DFT results

Co2HfSi2 (I4/mmm); TPSS; D(E) averaged from about 0.2 eV below to about 0.2 eV above E_F 0.466 states/eV per atom
copper(I) gallium oxide (P3m1, no. 156); PBE+D3(BJ); D(E) averaged from about 0.2 eV below to about 0.2 eV above E_F 0.406 states/eV per atom; ⟨v_F⟩ 1.262 10⁵ m/s
ordered Sr0.5Ca0.5 (Pm-3m, no. 221); GGA-PBEsol; D(E) averaged from about 0.2 eV below to about 0.2 eV above E_F 1.488 states/eV per atom; ⟨v_F⟩ 2.474 10⁵ m/s; Hill shear modulus 6.08 GPa; Young's modulus (Voigt–Reuss–Hill average) 15.99 GPa; energy per atom referenced to the Pmma structure 7.80 meV atom⁻¹; ν_H 0.315
CoNiSi4 (P4/mmm, no. 123), uniaxial strain ε = +1% along [001]; GGA-PBEsol; D(E) averaged from about 0.2 eV below to about 0.2 eV above E_F 0.203 states/eV per atom
Ti2Zr2MoC5 (R3m), +1.5% biaxial strain in the (0001) plane; RPBE; D(E) averaged from about 0.2 eV below to about 0.2 eV above E_F 0.275 states/eV per atom
HfVN2 (P4/mmm); GGA-PBE (remark: not the ground state); D(E) averaged from about 0.2 eV below to about 0.2 eV above E_F 0.698 states/eV per atom; ⟨v_F⟩ 3.637 10⁵ m/s; spin polarisation in the vicinity of the Fermi level 49.65 %; Hill shear modulus 151.5 GPa; Young's modulus (Voigt–Reuss–Hill average) 376.2 GPa; elastic stiffness c11 449.4 GPa
CdAl7 (P4/mmm, no. 123); GGA-PBE; D(E) averaged from about 0.2 eV below to about 0.2 eV above E_F 0.421 states/eV per atom
TiSi (Cmmm), -4.5% biaxial strain in the (001) plane, other dimensions held; GGA-PBE; D(E) averaged from about 0.2 eV below to about 0.2 eV above E_F 0.495 states/eV per atom; elastic strain energy 57.85 meV atom⁻¹; average in-plane normal stress (+ tensile, − compressive) -15.80 GPa
ZrSeTe, 2D sheet, -1.5% equibiaxial in-plane strain; GGA-PBE; D(E) averaged from about 0.2 eV below to about 0.2 eV above E_F 0.275 states/eV per atom; elastic strain energy 4.832 meV atom⁻¹; avg. in-plane σ_2D (tension > 0) -0.908 N/m
ordered ZrSi0.75Ge0.25 (P2/m, no. 10); rev-vdW-DF2; D(E) averaged from about 0.2 eV below to about 0.2 eV above E_F 0.397 states/eV per atom
VWO5 (I4mm), on the lattice of IrWO5; DFT-LDA; D(E) averaged from about 0.2 eV below to about 0.2 eV above E_F 0.339 states/eV per atom
Ge2HfNbO6 (I4mm, no. 107), at a pressure of 6 GPa; r2SCAN meta-GGA; D(E) averaged from about 0.2 eV below to about 0.2 eV above E_F 0.266 states/eV per atom
HfZr4CN4 (R-3m, no. 166), uniaxial strain ε = +3% along [0001]; GGA-PBE; D(E) averaged from about 0.2 eV below to about 0.2 eV above E_F 0.288 states/eV per atom
Zr2NbO6 (P-3m1, no. 164); DFT-LDA; D(E) averaged from about 0.2 eV below to about 0.2 eV above E_F 0.662 states/eV per atom
Ti3VCN3 (Amm2, no. 38); GGA-PBEsol; D(E) averaged from about 0.2 eV below to about 0.2 eV above E_F 0.427 states/eV per atom
ScHf2Nb (Pmm2, no. 25), +0.75% (001) biaxial strain; optB88-vdW; D(E) averaged from about 0.2 eV below to about 0.2 eV above E_F 0.947 states/eV per atom; ⟨v_F⟩ 2.892 10⁵ m/s
Sn4Ge3C (P-43m); r2SCAN meta-GGA (remark: doubtful); D(E) averaged from about 0.2 eV below to about 0.2 eV above E_F 0.088 states/eV per atom
TaTi3Si3Ge (Pmm2, no. 25), +2.4% (001) biaxial strain; AM05; D(E) averaged from about 0.2 eV below to about 0.2 eV above E_F 0.615 states/eV per atom
Na3Cu2 (P4/mmm, no. 123), at a pressure of 2 GPa; SCAN; D(E) averaged from about 0.2 eV below to about 0.2 eV above E_F 0.291 states/eV per atom
SrPtSb (P-6m2, no. 187), +0.75% (0001) biaxial strain; GGA-PBE; D(E) averaged from about 0.2 eV below to about 0.2 eV above E_F 0.502 states/eV per atom; ⟨v_F⟩ 5.955 10⁵ m/s; elastic strain energy 1.376 meV atom⁻¹; average in-plane normal stress (+ tensile, − compressive) 1.198 GPa
IrPtCu (P3m1, no. 156), using the CoPtCu cell parameters; GGA-PBEsol; D(E) averaged from about 0.2 eV below to about 0.2 eV above E_F 1.164 states/eV per atom; ⟨v_F⟩ 3.780 10⁵ m/s
TaMoN (I-4m2, no. 119); GGA-PBE (remark: doubtful); D(E) averaged from about 0.2 eV below to about 0.2 eV above E_F 0.278 states/eV per atom
LaZr3Si4 (Pm), -0.75% biaxial strain in the (001) plane; GGA-PBEsol; D(E) averaged from about 0.2 eV below to about 0.2 eV above E_F 0.444 states/eV per atom
AlB4N3P2 (Cm, no. 8); GGA-PBEsol; D(E) averaged from about 0.2 eV below to about 0.2 eV above E_F 0.149 states/eV per atom
FeMnPdNi (Pmmm, no. 47); GGA-PBE; D(E) averaged from about 0.2 eV below to about 0.2 eV above E_F 1.010 states/eV per atom; ⟨v_F⟩ 3.190 10⁵ m/s; spin polarisation in the vicinity of the Fermi level -58.02 %; highest spin magnetic moment among all atomic sites 3.492 Bohr magnetons
Ru2FeV (Fm-3m, no. 225); GGA-PBEsol; D(E) averaged from about 0.2 eV below to about 0.2 eV above E_F 0.940 states/eV per atom; ⟨v_F⟩ 3.018 10⁵ m/s; spin polarisation in the vicinity of the Fermi level -6.47 %; Hill shear modulus 108.5 GPa; Young's modulus (Voigt–Reuss–Hill average) 284.7 GPa; elastic stiffness c11 360.2 GPa
ordered Ta0.5Nb0.5Mn2 (F-43m, no. 216); GGA-PBEsol; D(E) averaged from about 0.2 eV below to about 0.2 eV above E_F 1.534 states/eV per atom; spin polarisation in the vicinity of the Fermi level -9.94 %; highest spin magnetic moment among all atomic sites 0.418 Bohr magnetons
C54 titanium disilicide; TPSS; D(E) averaged from about 0.2 eV below to about 0.2 eV above E_F 0.359 states/eV per atom
In4C3 (R-3m, no. 166); AM05; D(E) averaged from about 0.2 eV below to about 0.2 eV above E_F 0.049 states/eV per atom
carborundum (P6_3/mmc, no. 194), uniaxial strain ε = -1% along [11-20]; DFT-LDA; D(E) averaged from about 0.2 eV below to about 0.2 eV above E_F 0.117 states/eV per atom; elastic strain energy 1.490 meV atom⁻¹; σ (uniaxial, tension positive) -5.789 GPa
Zr2HfN3 (Immm, no. 71), using the Zr2TiN3 cell parameters; GGA-PBE; D(E) averaged from about 0.2 eV below to about 0.2 eV above E_F 0.307 states/eV per atom; free-carrier plasma energy averaged over all directions 8.392 eV; bulk resistivity × MFP, directional mean 7.075 10⁻¹⁶ Ω m²
ordered Zr0.5Ti0.5N (Pmmn, no. 59); GGA-PBE; D(E) averaged from about 0.2 eV below to about 0.2 eV above E_F 0.335 states/eV per atom